Computed values

(110)-oriented Au4Bi3Sn2 surface in C2/m, No. 12, 7.9 Å film | MS-B86bl (remark: doubtful: it includes the strain energy of another functional's geometry) | γ_surf: 0.42 J/m^2
(10-11)-oriented Ni7Ti6 surface in R-3m, No. 166, 4.0 Å film | DFT (LDA) (remark: doubtful: it includes the strain energy of another functional's geometry) | γ_surf: 2.75 J/m^2
AgBi2S3F in P21/m, (010) surface, 9.8 Å film | GAM (remark: doubtful: it includes the strain energy of another functional's geometry) | γ_surf: 0.19 J/m^2
(100)-oriented CuNaTe3Zr surface in Pnma, No. 62, 14.7 Å film | DFT-PBEsol | γ_surf: 0.19 J/m^2
(101)-oriented In2LaPd4 surface in I4/mmm, No. 139, 4.4 Å film | OFR2 (remark: doubtful: it includes the strain energy of another functional's geometry) | γ_surf: 1.14 J/m^2
(010)-oriented ordered In0.5Al0.5Sb surface in Cm, No. 8, 8.4 Å film | r2SCAN+D3(BJ) (remark: doubtful: it includes the strain energy of another functional's geometry) | γ_surf: 0.54 J/m^2
(001)-oriented CNNbTi surface in C2/m, No. 12, 15.5 Å film | MACE-MPA-0 (machine-learned potential) | γ_surf: 1.31 J/m^2
(001)-oriented Au2PRbSe4 surface in I222, No. 23, 13.1 Å film | DFT-PBEsol | γ_surf: 0.14 J/m^2
(110)-oriented F8NiY2 surface in C2/m, No. 12, 16.5 Å film | hybrid DFT (HSE06) | γ_surf: 1.02 J/m^2
WGe2 in Pnma, (001) surface, 17.1 Å film | BEEF-vdW (remark: doubtful: it includes the strain energy of another functional's geometry) | γ_surf: 2.41 J/m^2
(11-20)-oriented CN3Ti2Zr2 surface in R3m, No. 160, 4.7 Å film | DFT-PBEsol | γ_surf: 3.14 J/m^2
(100)-oriented GeHf4Ni surface in I422, No. 97, 6.5 Å film | DFT (r2SCAN) | γ_surf: 2.26 J/m^2